Computed values

When a shorted capacitor of polar (Pca21) Hf0.5Zr0.5O2 (111) between Pt(111) electrodes (6 cation planes thick, ordered alloy, fcc Pt strained to fit the film, abrupt single-domain model, polarization counted from cubic fluorite, with Ta in place of all the outermost cations and 1/2 O added for each outermost cation at its top interface, polarized away from the top interface, at the interface that the polarization points toward) is calculated with r2SCAN+rVV10 (remark: not checked against measurements; an electrode reconstructed), the 2D density of O(film)···Pt(electrode) close contacts is 6.6 per nm², the shortest O(film)–Pt(electrode) distance is 2.07 Å, the average O(film)–Pt(electrode) contact distance is 2.18 Å, the 2D density of Hf(film)···Pt(electrode) close contacts is 15.5 per nm², the shortest Hf(film)–Pt(electrode) distance is 2.83 Å and the average Hf(film)–Pt(electrode) contact distance is 3.33 Å.